1. orthorhombic PbBa$_{2}$As$_{2}$ in Cmc2$_{1}$, No. 36: DFT-PBEsol volume 33.3 Å³ per atom
2. bcc Fe in Im-3m: DFT (LDA) net magnetic moment 2.05 μB per atom [experiment: saturation moment per atom = 2.2 μB (bulk)]
3. Ca in Im-3m: DFT-PBEsol density 1.648 g/cm³, mean distance to the nearest neighbour 3.743 Å, lattice constant a 4.322 Å, mean distance from the Ca site to its 8 nearest neighbours 3.743 Å [experiment: density = 1.52 g/cm³ (bcc, 753 K), a = 4.477 Å (γ (bcc), above 464 C)]
4. trigonal GeVCSn in P3m1, No. 156: DFT-PBEsol volume 17.7 Å³ per atom